When Cm2Zr2O7 (Fd-3m) is calculated with the Hubbard-I limit (on PBEsol, with multiplets scaled as the lanthanides' are), the f ion's valence in the Hubbard-I limit is 3 and the energy to bring an electron from the filled bands into the f shell, in the Hubbard-I limit is 6.6 eV.